Re4Al11 (P-1) by DFT-PBEsol -> DOS within ~0.4 eV of E_F 0.224 states/eV per atom
Ru3NiAl4 (I4/mmm) by DFT-r2SCAN (remark: doubtful) -> DOS within ~0.4 eV of E_F 0.420 states/eV per atom
Pd2YSi2 (I4/mmm, No. 139) by TASK -> DOS within ~0.4 eV of E_F 0.425 states/eV per atom
YLaAsSb (R3m, No. 160) by BEEF-vdW -> DOS within ~0.4 eV of E_F 0.166 states/eV per atom
1T-titanium diselenide (P-3m1, No. 164) by HSE06+D3(BJ) -> DOS within ~0.4 eV of E_F 0.150 states/eV per atom
Al2CuNiPt2Ti2 (P-4m2, No. 115), Ga_{Cu}, 1 in every 4 substituted by DFT-HSE06 -> DOS within ~0.4 eV of E_F 0.377 states/eV per atom
RuPd2Ni3GeSi2 (Amm2) by DFT-r2SCAN -> DOS within ~0.4 eV of E_F 0.475 states/eV per atom, formation energy referenced to the P-62m phases of Pd3Ni3GeSi2 and Ru3Ni3GeSi2 29.22 meV atom⁻¹
Ni3Sc3Mg2 (P6_3/mcm, No. 193), neutral Sc_{Mg}, cell size N_atoms = 32 by vdW-DF3-opt1 -> DOS within ~0.4 eV of E_F 0.836 states/eV per atom
Nb2Zr2CN (P4mm, No. 99), Hf_{Zr} (next to 1 N), with 5.56% hafnium by DFT-PBEsol -> DOS within ~0.4 eV of E_F 0.720 states/eV per atom
InTi4GeC2 (P-6m2, No. 187) by DFT-HSE06 -> DOS within ~0.4 eV of E_F 0.300 states/eV per atom
Sn3SrBa4O12 (Im-3m, No. 229), neutral H_{i}, cell size N_atoms = 40 by DFT-HSE06 (remark: doubtful: a missing or small moment may come from starting with too little spin, or none) -> DOS within ~0.4 eV of E_F 0.618 states/eV per atom
Pt7Rh4Ru (P-3m1, No. 164), Pd_{Rh} (site 1 of 2), with 25% palladium by optB86b-vdW -> DOS within ~0.4 eV of E_F 1.532 states/eV per atom
Ga3In3Zn2Sr2 (C2, No. 5) by DFT-HSE06 -> DOS within ~0.4 eV of E_F 0.259 states/eV per atom, ω_max(Γ) of the simulation cell 219.1 cm⁻¹, formation energy referenced to the I4mm phases of SrZnIn3 and SrZnGa3 26.01 meV atom⁻¹
SnCuScSe2Te (Cmcm, No. 63), Tl_{Sn}, 1 in every 6 substituted by DFT-r2SCAN -> DOS within ~0.4 eV of E_F 0.158 states/eV per atom
filled skutterudite Ru4LaAs12, Sn_{As}, 1 in every 24 substituted by DFT-PBEsol -> DOS within ~0.4 eV of E_F 0.424 states/eV per atom
YRhAl5 (P4/mmm), neutral Al vacancy (12-fold site), 56-atom cell by DFT-HSE06 -> DOS within ~0.4 eV of E_F 0.235 states/eV per atom